First-principles data

OsRu$_3$Zr$_2$Si$_2$ (R3m) was studied in DFT (r2SCAN), where its B$_0$ equals 242 GPa.
RuGd$_3$O$_7$ (Cmcm) was studied in r²SCAN+rVV10, where its B$_0$ equals 151 GPa.
Mo$_2$ThMnMg$_2$Ba$_6$O$_{18}$ (Immm) was studied in DFT (r2SCAN), where its B$_0$ equals 132 GPa.
TlPd$_5$ (C2/m) was studied in DFT (r2SCAN), where its B$_0$ equals 158 GPa.
ZrCr$_4$N$_5$ (I4/m) was studied in DFT (PBEsol), where its B$_0$ equals 265 GPa.
Ni$_2$Ti$_3$Si (Fd-3m) was studied in DFT (PBEsol), where its B$_0$ equals 175 GPa.
LiAs$_3$O$_8$ (P2$_1$/c) was studied in r²SCAN+rVV10, where its B$_0$ equals 187 GPa.
Within r²SCAN+rVV10, ordered Rb$_{0.5}$Na$_{0.5}$SrRu$_3$As$_3$ (P4mm) is found to have a B$_0$ of 51 GPa.
Within DFT (PBEsol), Ga$_{13}$Cs$_3$As$_{10}$ (R-3) is found to have a B$_0$ of 50 GPa.
Zn$_2$BeSi$_3$As$_6$ (I-42d) was studied in DFT (r2SCAN), where its B$_0$ equals 79 GPa.
Within r²SCAN+rVV10, SiO2 (C2) is found to have a B$_0$ of 16 GPa. As measured, SiO2 (amorphous) has a bulk modulus of 38 GPa (293 K).
Bi$_3$Sr$_8$AsTe$_2$ (C2) was studied in r²SCAN+rVV10, where its B$_0$ equals 34 GPa.
Sn$_2$HfMg$_2$Se$_8$ (C2/m) was studied in r²SCAN+rVV10, where its B$_0$ equals 42 GPa.
Sn$_4$AlCu$_3$Ir$_2$Hf$_5$ (Imm2) was studied in DFT (r2SCAN), where its B$_0$ equals 131 GPa.
Ti$_9$Si$_{12}$Se$_2$S (Pmmn) was studied in DFT (r2SCAN), where its B$_0$ equals 130 GPa.
Within DFT (r2SCAN), GaTiSc$_2$ (P-3m1) is found to have a B$_0$ of 79 GPa.